Q: What does r²SCAN give for Cu3AsSeS3 in Amm2?
A: The cell volume per atom is 19 Å^3/atom.

Q: What does DFT-LDA give for InNi₂U in Fm3̄m (under biaxial strain of +1.2% in the (001) plane)?
A: The cell volume per atom is 16 Å^3/atom.

Q: What does r²SCAN give for CaIrCoSi2 in F222 (F222 order)?
A: The cell volume per atom is 16 Å^3/atom.

Task: estimate the rev-vdW-DF2 result for W2Ti2STe7 in P3m1.
Answer: cell volume per atom 25 Å^3/atom

Task: estimate the DFT-LDA result for tin disulfide in P4₂/nmc.
Answer: cell volume per atom 24 Å^3/atom

Task: estimate the HSE result for SnZr in Cmcm.
Answer: cell volume per atom 23 Å^3/atom

Task: estimate the GGA-PBEsol result for FeAlAg₂Cl₆I₂ in P1 (ferromagnetic).
Answer: cell volume per atom 31 Å^3/atom

Q: What does GGA-PBEsol give for AlPtV in P6₃/mmc (AFM, alternating (0001) planes)?
A: The cell volume per atom is 14 Å^3/atom.